compound  system  functional  remark  result
SiCl2CH3* dissociation to SiClCH3* + Cl* on the Ti5Si3(0001) surface exposing both Si and Ti  -  RPBE//rev-vdW-DF2  the program warned about an electronic state; no saddle was found on the path  energy of the proposed path's top above the adsorbed reactant 0.48 eV
LiNbO3-type LiTaO3  Bi_Ta defect  r2SCAN with HSE06 band edges  a further charge may be stable  highest stable charge 0.00 e; lowest stable charge -2 e
reaction of Ti(CH3)Cl3 with N2H4 to form Ti(NH2NH)Cl3 and CH4 in the gas phase  -  transition-state theory with Eckart tunneling on r2SCAN-D4//ωB97X-D3(BJ)  the same calculation in ωB97M-V missed its lab check on rates  log10 of the rate constant in cm³ molecule⁻¹ s⁻¹ (100 °C, high-pressure limit) -16.0; log10 of the rate constant in cm³ molecule⁻¹ s⁻¹ (200 °C, high-pressure limit) -15.8; log10 of the rate constant in cm³ molecule⁻¹ s⁻¹ (300 °C, high-pressure limit) -15.6; log10 of the rate constant in cm³ molecule⁻¹ s⁻¹ (400 °C, high-pressure limit) -15.5
AlN(0001), with three F for every four top Al atoms, after replacing 6.0 N per nm² by 3 F each  surface unit cell of 1.00 nm²  r2SCAN+rVV10  a rebuilt layer, which a real surface needn't reach; the polar slab has an unscreened field  mean Bader charge (added F bonded to 2 Al, with at least one of those over 0.6 Å above it) -0.92 e; mean F-Al bond length (added F bonded to 2 Al, with at least one of those over 0.6 Å above it) 1.810 Å
a C dangling bond (backed by three Si, a C adatom over a second-layer C) with added SH near the interface of SiO2 on the polar faces of 4H-SiC  0.4 Å into the amorphous SiO2 from interface 1, the Si face, (0001), of 4H-SiC against SiO2  HISS  one site in one model; the site was built around H, so may be tight; a lower structure may be missing; the passivant also bonds to other atoms; the defect moves or rebonds away from this site; not checked against measurements  binding energy (positive if bound) relative to a free SH radical (charge +1 before and after) 1.93 eV; binding energy (positive if bound) relative to a free SH radical (Fermi level at the VBM of 4H-SiC) 2.99 eV; binding energy (positive if bound) relative to a free SH radical (Fermi level at mid-gap of 4H-SiC) 1.93 eV
4H-SiC  Vac_C-Ge_Si complex, hexagonal (h) Si site and quasicubic (k) C site, spin moment 0 μB (q = 0) and 1 μB (q = -1), metastable at q = -1  HISS  such barriers missed their lab check, and real ones can be far lower  Marcus capture barrier (electron capture at charge 0) 0.00 eV
CH3CH(CH3)NC(CH3)NC(CH3)CH3 adsorbed on Al-terminated NiAl(100)  -  optB88-vdW//rev-vdW-DF2  the same calculation in rev-vdW-DF2 missed its lab check  adsorption energy (negative if bound) -3.70 eV; formation energy (against CH4(g), NH3(g) and H2(g)) 4.07 eV
InGaZnO4 (amorphous)  one Ne atom, guest stationary in the most stable position of one cell, its centre 2.39 Å from the nearest atom of the empty glass, nearest guest–host pair Ne–Zn at 2.47 Å  r2SCAN+rVV10  a learned potential made the glass  Bader charge of Ne -0.06 e; largest displacement of an atom of the glass 0.19 Å; strain energy of the glass 0.06 eV